{"formula": "SrPtSbAs", "sg": "Amm2", "xc": "DFT-r2SCAN", "remark": "doubtful: the cell and its end members may not have kept one structure", "mixing energy relative to SrPtAs2 and SrPtSb2 in the Cmcm structure [meV atom⁻¹]": 22.87}